DFT results

[N12-SX] AlB2-type molybdenum diboride: N(E) within ~0.2 eV of E_F = 0.395 states/eV per atom, mean magnitude of the group velocity on the Fermi surface = 8.075 10⁵ m/s